When one impact of a neutral 42 eV Ar atom on graphite cut parallel to the (0001) plane (incident along the normal, on a line that passes 0.70 Å from C at the top and 0.72 Å from C at the top, slab at 0 K, at the moment of the greatest force on the projectile) is calculated with r2SCAN+rVV10 on r2SCAN geometries (remark: not checked against measurements; one trajectory, not a mean), the potential energy referenced to the undisturbed surface and a distant projectile is 19.63 eV. We ran r2SCAN+rVV10 on the reaction H* + H* → H2(g) (recombinative desorption) at two neighbouring top atoms (Sc-H and Ga-H) on H-covered GaN(0001) (H on three top atoms in four, 1.05 nm² cell) and found that its ΔZPE‡ is -0.05 eV and its zero-point correction to ΔE_rxn, to the separated products is -0.08 eV. When the reaction O-H* + Hf(OiPr)4 → O-Hf(OiPr)3* + iPrOH (Hf(OiPr)4 = tetraisopropoxohafnium) at a full inhibitor layer of (dimethylamino)trimethylsilane (bound by SiMe3(NMe2) + H* → SiC3H9* + C2H7N; 2.8 per nm²), less one molecule per cell, on a-SiO₂ with an OH site density of 4.1 sites/nm² (at a gas pressure of 10 Pa, in a 1.45 nm² simulation cell) is calculated with transition-state theory on optB88-vdW//r2SCAN+rVV10 (remark: not checked against measurements; from a constrained structure, not a true saddle; one patch of a glass that a learned potential made; the slab has a lower form; with estimated vibrations), the lg(k_rev/s⁻¹), T = 250 °C is 6.3 and the log10 of the fraction of impinging molecules that react at 250 °C is 0.0. When CH₃Cl on (010)-oriented ScSi with a mixed Sc/Si terminating layer (crystal axes chosen so that c < a < b) is calculated with detailed balance with unit sticking on r2SCAN+rVV10//rev-vdW-DF2 (remark: the same calculation in rev-vdW-DF2 missed its lab check on binding energies; the program warned about an electronic state), the log10 of the thermal desorption rate constant k_des in s⁻¹ at 200 °C is 8.4, the log10 of the thermal desorption rate constant k_des in s⁻¹ at 300 °C is 9.4 and the log10 of the thermal desorption rate constant k_des in s⁻¹ at 400 °C is 10.1. We ran ωB97M-V//ωB97X-D3(BJ) on the gas-phase dissociation SiH3CH2SiH2Me⁺ → SiH2Me + CH2SiH3⁺ (rearranged) (parent molecule: 1,3-disilabutane) (remark: not checked against measurements) and found that its fragmentation energy at 0 K is 1.09 eV. We ran r2SCAN+rVV10 on a shorted capacitor of wurtzite Al0.67Sc0.33N (0001) between Ti-ended TiN(111) electrodes (8 cation planes thick, ordered alloy with zigzag chains of the rarer cation, at -2% biaxial strain, rock-salt TiN strained to fit the film, abrupt single-domain model) (remark: not checked against measurements; the electrode is strained by up to 7.5%) and found that its out-of-plane polarisation at the film centre normalised to the bulk value is 104 %. When the gas-phase dissociative ionization e⁻ + Nb(SiH3)Cl4 → NbCl4 + SiH3⁺ + 2 e⁻ is calculated with r2SCAN-D4//ωB97X-D3(BJ) (remark: not checked against measurements), the thermodynamic threshold energy at 0 K is 9.71 eV. When the (321) twin interface in beta-tin is calculated with r2SCAN (remark: this method missed its lab check; r2SCAN puts another bulk phase lower; the boundary is a wide layer; sensitive to the k-points), the γ_GB is 0.223 J m⁻² and the boundary excess volume V_xs per unit area is 0.28 Å. When a vanadium self-interstitial in VSi₂ in P6₂22 is calculated with r2SCAN + transition-state theory with r2SCAN vibrations (remark: this method missed its lab check on diffusion in compounds; a lower path may exist), the log10 D_defect (cm²/s) at 300 °C, in-plane (⊥ c) is -13.9. We ran CCSD(T)//ωB97X-D3(BJ) on dissociative electron attachment to gas-phase SnOBr yielding O⁻ and SnBr (remark: not checked against measurements) and found that its thermodynamic threshold energy at 0 K is 1.94 eV. When Y adatom on a free-standing 1T-SnS₂ monolayer with a nearest-neighbour S divacancy across the layer, one vacancy in the top and one in the bottom face is calculated with r2SCAN+rVV10 (remark: not checked against measurements; a trap on the path costs more to leave), the trans-sheet penetration energy barrier measured from the as-landed position is 1.34 eV. We ran rev-vdW-DF2//r2SCAN+rVV10 on the etch step (*Si)(*SiH)SiF2 → the surface without it + SiF2(g) (SiF2 leaving; once the site has reacted with 1 HF) on H-terminated Si(110) (one H per surface Si atom) (cell area 1.25 nm²) (remark: r2SCAN+rVV10 missed its lab check on desorption) and found that its reaction energy for infinitely separated products is 1.54 eV and its E_des of the gaseous product is 0.28 eV.